Task: estimate the r2SCAN+U+rVV10 result for Cs2I6LiNi (space group P-3m1).
Answer: Ni spin moment magnitude (with SOC) 1.45 μB

Task: estimate the r2SCAN+rVV10 result for Cs3La2PaS6 (space group C2/m).
Answer: Pa spin moment magnitude (with SOC) 0.90 μB

Q: What does r²SCAN give for Bi2MnTi4 (space group I4/mcm)?
A: The Ti spin moment magnitude (with SOC) is 0.63 μB, the Mn spin moment magnitude (with SOC) is 2.33 μB and the total spin mag. moment incl. SO coupling is 0.99 μB per formula unit.

Task: estimate the r²SCAN result for CoIrSc4 (space group C2/c).
Answer: Sc spin moment magnitude (with SOC) 0.15 μB and Co spin moment magnitude (with SOC) 0.48 μB

Task: estimate the r2SCAN+rVV10 result for PuRb4Te8Y3 (space group R-3m).
Answer: Pu spin moment magnitude (with SOC) 4.78 μB

Task: estimate the r2SCAN+rVV10 result for Cl8Li2NpSn (space group P-1).
Answer: Np spin moment magnitude (with SOC) 2.71 μB and total spin mag. moment incl. SO coupling 2.87 μB per formula unit

Task: estimate the r²SCAN result for Co2NiPdTe6 (space group R3).
Answer: Ni spin moment magnitude (with SOC) 0.24 μB, Co spin moment magnitude (with SOC) 0.99 μB and total spin mag. moment incl. SO coupling 1.81 μB per formula unit

Task: estimate the r2SCAN+rVV10 result for Ba2Cu2Se5U (space group C2/m).
Answer: U spin moment magnitude (with SOC) 1.90 μB and total spin mag. moment incl. SO coupling 1.91 μB per formula unit

Task: estimate the r2SCAN+rVV10 result for GdPuSe2 (space group R-3m).
Answer: Gd spin moment magnitude (with SOC) 7.01 μB, Pu spin moment magnitude (with SOC) 4.91 μB and total spin mag. moment incl. SO coupling 1.62 μB per formula unit

Task: estimate the r²SCAN result for Am3GaO6 (space group Cmc21).
Answer: Am spin moment magnitude (with SOC) 5.20 μB and total spin mag. moment incl. SO coupling 17.54 μB per formula unit

Task: estimate the r2SCAN+U result for Ba3Hf2VO9 (space group C2/m).
Answer: V spin moment magnitude (with SOC) 0.79 μB

Q: What does r2SCAN+U give for Ba2PuTcO6 (space group Fm-3m)?
A: The Pu spin moment magnitude (with SOC) is 3.33 μB and the Tc spin moment magnitude (with SOC) is 1.64 μB.

Q: What does r2SCAN+U give for Cu2F8GdTl (space group I422)?
A: The Gd spin moment magnitude (with SOC) is 6.86 μB, the Cu spin moment magnitude (with SOC) is 0.79 μB and the total spin mag. moment incl. SO coupling is 8.97 μB per formula unit.

Q: What does r2SCAN+rVV10 give for Ra4Fe2S4I5 (space group I4/m)?
A: The Fe spin moment magnitude (with SOC) is 3.23 μB.

Task: estimate the r2SCAN+rVV10 result for Br2Pu (space group P-3m1).
Answer: Pu spin moment magnitude (with SOC) 5.05 μB and total spin mag. moment incl. SO coupling 5.86 μB per formula unit

Task: estimate the r²SCAN result for CoHfRhZn (space group F-43m).
Answer: Co spin moment magnitude (with SOC) 1.07 μB

Q: What does r2SCAN+rVV10 give for ordered Rb0.5K1.5NpTe3 (space group C2/m)?
A: The Np spin moment magnitude (with SOC) is 3.08 μB.

Q: What does r²SCAN give for Rb2ReF7 (space group C2/c)?
A: The Re spin moment magnitude (with SOC) is 0.96 μB.

Q: What does r2SCAN+U+rVV10 give for Cl4I2MoTl2 (space group C2/m)?
A: The Mo spin moment magnitude (with SOC) is 1.43 μB.

Q: What does r²SCAN give for FeHfRuSc (space group F-43m)?
A: The Fe spin moment magnitude (with SOC) is 1.08 μB.

Task: estimate the r2SCAN+rVV10 result for CeBiCl6 (space group C2/m).
Answer: Ce spin moment magnitude (with SOC) 0.98 μB and total spin mag. moment incl. SO coupling 0.99 μB per formula unit

Task: estimate the r²SCAN result for CoFeIr2 (space group I-4m2).
Answer: Fe spin moment magnitude (with SOC) 3.01 μB, Co spin moment magnitude (with SOC) 1.76 μB and total spin mag. moment incl. SO coupling 4.70 μB per formula unit

Task: estimate the r²SCAN result for CdIr2O6 (space group P-31m).
Answer: Ir spin moment magnitude (with SOC) 0.60 μB

Q: What does r2SCAN+rVV10 give for Ag2K2PuTe4 (space group C2/m)?
A: The Pu spin moment magnitude (with SOC) is 4.45 μB.